DFT results

Hg1 P2 [R3m] by r2SCAN+rVV10 => per-axis rms displacement of Hg atoms from equilibrium at 298 K 0.232 Å, per-axis rms displacement of P atoms from equilibrium at 298 K 0.120 Å
Fe1 Li4 O6 Pb1 [C2] by r2SCAN+U (remark: has imaginary modes; without LO-TO splitting) => highest optical phonon frequency at Γ 598 1/cm
Cr1 Dy4 Ga12 [Im-3m] by DFT (r2SCAN) (remark: without LO-TO splitting) => highest optical phonon frequency at Γ 240 1/cm
Pt2 S3 Tl1 [P-3m1], mobile electrons by r2SCAN with spin–orbit coupling (remark: The undoped crystal's own electrons and holes change the coefficient by 10 μV/K or more up to 10¹⁸ per cm³ at 900 K, and the second set's often at heavier doping and lower temperature too. Those values hang on the gap, and on giving electrons and holes the same relaxation time. r2SCAN usually makes a gap too narrow. HSE06 gives these bands a gap of 1.51 eV) => absolute Seebeck coefficient S(T = 900 K) at doping level N = 1e+18 cm⁻³ -533 μV/K, absolute Seebeck coefficient S(T = 900 K) at doping level N = 1e+19 cm⁻³ -533 μV/K, absolute Seebeck coefficient S(T = 900 K) at doping level N = 1e+20 cm⁻³ -340 μV/K, absolute Seebeck coefficient S(T = 900 K) at doping level N = 1e+21 cm⁻³ -147 μV/K
Ba3 Ga2 O6 [I4/mmm], mobile electrons by r2SCAN with spin–orbit coupling => absolute Seebeck coefficient S(T = 900 K) at doping level N = 1e+18 cm⁻³ -546 μV/K, absolute Seebeck coefficient S(T = 900 K) at doping level N = 1e+19 cm⁻³ -349 μV/K, absolute Seebeck coefficient S(T = 900 K) at doping level N = 1e+20 cm⁻³ -164 μV/K
cuprite Cu2O, mobile electrons by HSE06 with spin–orbit coupling => absolute Seebeck coefficient S(T = 300 K) at doping level N = 1e+18 cm⁻³ -475 μV/K, absolute Seebeck coefficient S(T = 300 K) at doping level N = 1e+19 cm⁻³ -280 μV/K, absolute Seebeck coefficient S(T = 300 K) at doping level N = 1e+20 cm⁻³ -110 μV/K, absolute Seebeck coefficient S(T = 300 K) at doping level N = 1e+21 cm⁻³ -30 μV/K
Sr2InNbO6 [P21/c], electrons by HSE06 with spin–orbit coupling => absolute Seebeck coefficient S(T = 600 K) at doping level N = 1e+18 cm⁻³ -735 μV/K, absolute Seebeck coefficient S(T = 600 K) at doping level N = 1e+19 cm⁻³ -537 μV/K, absolute Seebeck coefficient S(T = 600 K) at doping level N = 1e+20 cm⁻³ -345 μV/K, absolute Seebeck coefficient S(T = 600 K) at doping level N = 1e+21 cm⁻³ -182 μV/K
F1 H6 Na1 O6 Te1 [R3] by r2SCAN and r2SCAN+rVV10 => maximum polar LO phonon wavenumber 3365 1/cm
Mo1 N2 [P6_3/mmc], mobile electrons by HSE06 with spin–orbit coupling => absolute Seebeck coefficient S(T = 900 K) at doping level N = 1e+18 cm⁻³ -770 μV/K, absolute Seebeck coefficient S(T = 900 K) at doping level N = 1e+19 cm⁻³ -573 μV/K, absolute Seebeck coefficient S(T = 900 K) at doping level N = 1e+20 cm⁻³ -375 μV/K, absolute Seebeck coefficient S(T = 900 K) at doping level N = 1e+21 cm⁻³ -185 μV/K
Cl5 Pr1 Rb2 [Pnma], evaluated at temperature T = 300 K by r2SCAN+rVV10 => percentage ratio of third-order to harmonic forces under classical thermal sampling 26, four-phonon percentage of the total scattering rate of heat-carrying phonons 13, tunnelling contribution as a percentage of thermal conductivity 27
Ta1 Tc1 [Pm-3m], holes by r2SCAN with spin–orbit coupling (remark: The undoped crystal's own electrons and holes change the coefficient by 10 μV/K or more up to 10²¹ per cm³ at 300 K, up to 10²¹ at 600 K and up to 10²¹ at 900 K, and the second set's often at heavier doping and lower temperature too. Those values hang on the overlap, and on giving electrons and holes the same relaxation time. HSE06 gives these bands no gap) => maximum power factor divided by relaxation time at 300 K 0.65 ×10¹⁰ W/(m K² s), maximum power factor divided by relaxation time at 600 K 2.4 ×10¹⁰ W/(m K² s), maximum power factor divided by relaxation time at 900 K 5.3 ×10¹⁰ W/(m K² s)
Al1 Ga1 Mg1 Se2 Te2 [P1] by r2SCAN+rVV10 and r2SCAN (remark: signs depend on the cell's orientation) => piezoelectric stress constant (e31) 0.02 C/m², piezoelectric stress constant (e32) -0.02 C/m², piezoelectric stress constant (e33) 0.01 C/m², piezoelectric stress constant (e34) -0.05 C/m², piezoelectric stress constant (e35) -0.03 C/m², piezoelectric stress constant (e36) 0.15 C/m²
B1 O9 Tb3 W1 [P6_3] by DFT (r2SCAN) => largest squared electromechanical coupling factor for thickness-shear vibration 4.8 %, largest effective e_31 of a substrate-clamped film 0.66 C/m², (e_31,f²/ε)_max 3.3 GPa
Mn1 O6 Y3 [Cmc2_1], evaluated at temperature T = 600 K by r2SCAN+U => 50% thermal conductivity accumulation frequency at 100 nm grain size 68 1/cm, 90% thermal conductivity accumulation frequency at 100 nm grain size 350 1/cm
Ag3 F7 Si1 [Cm], mobile electrons by r2SCAN with spin–orbit coupling => absolute Seebeck coefficient S(T = 300 K) at doping level N = 1e+18 cm⁻³ -430 μV/K, absolute Seebeck coefficient S(T = 300 K) at doping level N = 1e+19 cm⁻³ -238 μV/K, absolute Seebeck coefficient S(T = 300 K) at doping level N = 1e+20 cm⁻³ -82 μV/K
Ho1 Li1 O12 P4 [C2/c] by DFT (r2SCAN) => maximum polar LO phonon wavenumber 1339 1/cm